spinel FeV₂O₄
functional: RPBE
formation energy: -1.79 eV per atom